Within DFT-PBEsol, Fe diffusion along the coincidence interface of Cu(111) with β-Si3N4(0001) (matched at 9:1 surface cells, rotated by 0°, Si3N4 strained by -0.3% and -0.3%) (remark: the same calculation in r2SCAN missed its lab check; an idealized interface) is found to have an energy of substitutional Fe above the most favourable Fe configuration there of 0.00 eV, an energy difference between the substitutional Fe–vacancy pair on Cu sites and the most stable state of Fe there of 0.84 eV and an E(Fe interstitial or interstitialcy) − E(most stable Fe state there) of 0.46 eV. Within HSE06 on r²SCAN geometries, a Zn atom (bonded to 4 O; 1.83 Å from the defect) at an O vacancy (charge +2; the missing O was bonded to 1 In, 1 Ga and 1 Zn; nearest metals Zn at 1.8 Å, Ga at 2.0 Å, In at 2.6 Å, In at 3.3 Å and In at 3.4 Å) in amorphous mixed oxide of indium, gallium and zinc in the atomic proportions 3:1:2 (remark: such values missed their lab check; a learned potential made the glass; the structure isn't a minimum in HSE06) is found to have a C_Q (e²qQ/h) of ⁶⁷Zn of 14.2 MHz. Within RPBE, Mn substituting for Si at the (114)[1-10] symmetric tilt grain boundary in C11b MoSi2 (one solute atom per 0.81 nm²) (remark: not checked against measurements; the fracture surfaces are metastable) is found to have a Rice-Wang change in work of separation per solute atom, solute at its most stable site on either fracture surface (negative if embrittling) of 1.01 eV. Within DFT (r2SCAN), an oxygen divacancy in quartz-type GeO2 (defect charge of 0) (remark: the vacancy's electrons may be shared out unevenly) is found to have a Bader partial charge q on one oxygen atom lying 3.0 Å from the defect center of -1.27 e, a Bader partial charge q on one oxygen atom lying 3.1 Å from the defect center of -1.27 e, a Bader partial charge q on one oxygen atom lying 3.2 Å from the defect center of -1.25 e, a Bader partial charge q on one oxygen atom lying 3.5 Å from the defect center of -1.26 e, a Bader partial charge q on one oxygen atom lying 3.6 Å from the defect center of -1.25 e and a q_Bader(O) averaged over 3 atoms 3.8 Å from the defect center of -1.25 e. the SiClCH3 adsorbate on the Co/Si-terminated CoSi2(110) facet was studied in r²SCAN+rVV10//rev-vdW-DF2 (remark: the same calculation in rev-vdW-DF2 missed its lab check), where its ΔE_form (ref. CH4(g), SiH4(g), HCl(g), H2(g)) equals -1.53 eV. The band of the bend of OH bonded to Si (mixed with the Si-O stretch of OH bonded to Si; the 2nd highest in wavenumber of 3 such; one mode per cell) at the reacting site after the step O-H* + SiPh(OMe)3 → O-SiPh(OMe)2* + MeOH on α-cristobalite SiO2(101) with 4.9 single silanols per nm² (1.6 nm² cell) was studied in rev-vdW-DF2 (remark: not checked against measurements; the product may have lower forms), where its absolute IR intensity A per cell (E-field perpendicular to the surface) equals 110 km/mol. Rhodium at an interstitial site in monoclinic HfO2 (space group P2_1/c) (charge 0, spin 1/2, about C1 symmetry, nucleus: Hf with 7 O at 2.04 to 2.35 Å, 2.9 Å from the atom with the most spin) was studied in hybrid DFT (HSE06) (remark: hardly checked against measurements for such a metal; this charge is never the stable one; the isotropic part lacks core polarization), where its A_iso(¹⁷⁷Hf) equals -4.41 MHz and its axial part (A∥ − A_iso)/2 of the ¹⁷⁷Hf hyperfine tensor equals -0.24 MHz. Within DFT (r2SCAN), N at a vacancy of Pt near Pt on Si's site in PtSi (space group Pnma) (remark: not checked against measurements; the crystal distorts easily, so it may depend on the cell; may not be converged with the cell's size; may depend on the cell's size) is found to have a formation energy relative to that of off-center N on Si's site of -1.21 eV. Within HSE06 on r²SCAN geometries, Si-site Ga at the C core of the vacancy-type Frank partial dislocation in SiC (space group P6_3mc) (4H polytype, b = 1/4[0001], line direction ⟨11-20⟩, fault plane (0001), lowest-energy core found, one defect every 12.3 Å along the line) (remark: the same calculation in r2SCAN missed its lab check in Si; the clean core has a lower form, which was corrected for) is found to have an E_b to the dislocation (q = -1, E_b > 0 attractive) of 0.87 eV and an E_b to the dislocation (q = 0, E_b > 0 attractive) of 2.14 eV. An O atom (bonded to 2 In and 1 Ga; to 3 In and 1 Ga without the defect; 3.32 Å from the defect) at interstitial H (charge -1; as a hydroxyl; nearest metals Ga at 2.5 Å, Ga at 2.5 Å, In at 2.6 Å, In at 2.7 Å and In at 2.8 Å) in amorphous mixed oxide of indium, gallium and zinc in the atomic proportions 4:1:1 was studied in LAK on r²SCAN geometries (remark: such values missed their lab check; a learned potential made the glass; the structure isn't a minimum in HSE06; metals trap two of the electrons, and in HSE06 such forms are almost never as stable as charge +1), where its ¹⁷O quadrupolar coupling constant C_Q equals 3.66 MHz. Within rev-vdW-DF2, one iridium atom incorporated on the molybdenum sublattice of Mo3Si at 2.4 Å below the silicon-terminated (110) face (remark: this method missed its lab check on pure metals) is found to have a formation energy of substitutional Ir on the Mo site (referenced to the elemental solids) of 0.43 eV and an energy change on moving the impurity to this site from an equivalent site 4.1 Å below the surface of -0.30 eV. Within ωB97M-V//ωB97X-D3(BJ), the reactant complex of the gas-phase protolysis Ti(N(CH3)2)2Cl2 + HCOOH → Ti(N(CH3)2)(HCOO)Cl2 + HN(CH3)2 (singlet state) (remark: not checked against measurements) is found to have a ΔH(298 K) relative to separated reactants of -40.7 kJ/mol. The reaction F* + H* → HF(g) (recombinative desorption) at facing atoms of two dimer rows (Ge-F and Sn-H) on otherwise H-terminated Ge(001)-(2×1) (cell cross-section 2.56 nm² parallel to the surface) was studied in transition-state theory on HSE06-D3(BJ)//r²SCAN+rVV10 with a ωB97M-V cluster correction (remark: r2SCAN+rVV10 missed its lab check on barriers; a state with two lone dangling bonds may have a lower, spin-polarized form), where its log10 k (k in s⁻¹) at 300 °C equals -4.9, its log10 k (k in s⁻¹) at 400 °C equals -2.2 and its log10 k (k in s⁻¹) at 500 °C equals -0.2. Within RPBE+D4, interstitial F at the coincidence interface of tetragonal MoSi2(110) with two sheets of graphene (a single solute atom per 0.71 nm², 4:13 in-plane cell ratio, misoriented by 13.9°, graphene strained 2.1%/1.8%) (remark: not checked against measurements; an idealized interface, with no sites tried inside the graphene) is found to have a segregation energy at the most stable site, relative to an interstitial site in bulk MoSi2 (negative = favourable) of -5.96 eV. Within DFT-PBEsol, the band of the antisymmetric deformation of SiH3 bonded to Si (4 modes per cell) at the reacting site after the step Si2H6(g) → SiH3* + SiH3* (at the two atoms of one dimer (bare Si and bare Si)) on (2×1)-reconstructed Si0.75Ge0.25(001) surface terminated with hydrogen except at the reaction site (cell covering 2.4 square nanometres) (remark: not checked against measurements; the product may have lower forms) is found to have an absolute IR intensity A per cell (E-field perpendicular to the surface) of 3.1 km/mol. Within optB86b-vdW, a ZrSSe (Se-Zr-S from the bottom) on PtSe2 bilayer as its top layer slides from the AbC AcB into the AbC BaC stacking (registry given bottom first, anions in caps, strained to a shared lattice constant a) (remark: not checked against measurements) is found to have a unit cell length a of 3.709 Å, a Δ(V_vac,top − V_vac,bottom) of -160.2 mV and a switchable 2D polarisation (half the magnitude of the change in vertical dipole per unit area) of 0.709 pC/m. the reaction AlH* → Al* + H* on Al/Cu-terminated η2-CuAl(001) (axes b < c < a) was studied in rev-vdW-DF2 (remark: this method missed its lab check), where its activation energy (E_a) relative to the adsorbed reactant state equals 0.59 eV. Within hybrid DFT (HSE06), substitutional fluorine on the nitrogen site complexed with substitutional arsenic on the nitrogen site in wurtzite GaN (space group P6_3mc) (net magnetization 1 μB (q = +1), 0 μB (q = 0)) (remark: one charge is never the lowest (negative U); from an extrapolated curve; such barriers missed their lab check, and real ones can be far lower) is found to have a classical barrier to hole trapping by the defect in charge state 0, from configuration-coordinate curves of 0.42 eV. Within B3LYP-D4/C-PCM, the third intermediate in the aqueous cleavage of the Si-O bond of Si(OH)F2-OSi(OH)3 (a cluster model of SiO2) by HO2⁻ (keeping its O-O bond) (3 further explicit waters, etchant at 1 mol/L, associative path; at this point: adduct) is found to have a Si(central)–O(leaving) bond length of 1.929 Å. Within rev-vdW-DF2, an ordered monolayer of the carboxylic acid C7H5F9O2 (R-COOH → RCOO* + ½ H2, R = 1H,1H,2H,2H-perfluorohexyl) on uncoated RuAl(110) substrate (grafting density 3.19 molecules/nm², 2 per simulation cell) (remark: this kind of calculation missed its lab check; r2SCAN+rVV10's magnetism here may be an artefact; such changes were mostly too negative) is found to have a WF shift vs. uncoated substrate of 0.82 eV. Within DFT (r2SCAN), substitutional rhenium on the calcium site in CaF2 (space group Fm-3m) (remark: the spin is unsure) is found to have an unpaired electron number in the q = -2 state of 3, an unpaired electron number in the q = -3 state of 4, an unpaired electron number in the q = -4 state of 3, a local magnetic moment on the Re atom in charge state +4, within its PAW sphere of 0.85 Bohr magnetons, a local magnetic moment on the Re atom in charge state +3, within its PAW sphere of 1.76 Bohr magnetons and a local magnetic moment on the Re atom in charge state +2, within its PAW sphere of 0.90 Bohr magnetons. The band of the bend of CH bonded to two C and two Ru (mixed with the bend of CH bonded to two C and Ru; the highest in wavenumber of 3 such; one mode per cell) at the reacting site after the step RuCp2 → C10H9Ru* + H* (RuCp2 dissociates at a C-H bond of a ring) on bare Ru(0001) surface (cell covering 1.0 square nanometres) was studied in r²SCAN+rVV10 (remark: not checked against measurements; the product may have lower forms), where its absolute IR intensity A per cell (E-field perpendicular to the surface) equals 0.0 km/mol. Within r²SCAN+rVV10, diamond(100)-(2×1), with one H on each dimer atom, after adsorbing 15.8 O per nm² (simulation cell with a 1.01 nm² cross-section parallel to the surface) is found to have an initial mean Bader charge of surface C later bonded to 1 added O of 0.01 e, a final-state mean Bader charge of surface carbon bonded to 1 added O of 0.56 e, a mean C–C back-bond length before modification, for back bonds that stay intact, surface C bonded to 1 of the added O of 1.566 Å and a final mean length of surviving C–C back bonds at surface C coordinated by 1 added O of 1.570 Å. Within RPBE//r²SCAN+rVV10, the clean Nb(110) surface after uptake of 4.3 O atoms/nm² (simulation cell with a 0.92 nm² cross-section parallel to the surface) (remark: r2SCAN+rVV10 missed its lab check on level shifts) is found to have a WF of 4.06 eV and a Δφ vs. the unmodified surface of -0.32 eV.